DFT-PBE predicts that Mn2AlSb (#4) (-0.8% equibiaxial strain in (100)) has a magnetic moment per atom of 1.04 Bohr magnetons per atom.